Computed values

SrMg5Pb2O (space group Cm)
functional: rMS-RPBEl
atomic volume: 23.2 Å^3/atom

RbMg4Sb3 (space group P4/mmm), +1% uniaxial strain along [001]
functional: r2SCAN+D4
atomic volume: 31.1 Å^3/atom

Zr3IrCoNiAl3 (space group P-6)
functional: SevenNet-0 (machine-learned potential)
atomic volume: 16.6 Å^3/atom

Fe2Co2Pd4As3P (space group Fmm2)
functional: PET-OMat-S (machine-learned potential)
atomic volume: 13.8 Å^3/atom